Calculated properties

Nb2AsP (Pc, monoclinic), -2.25% biaxial strain in the (001) plane
functional: PBE
longest As–X distance (X = first-shell neighbor): 2.592 angstrom
out-of-plane strain ε⊥ for the (001) orientation: 2.325 %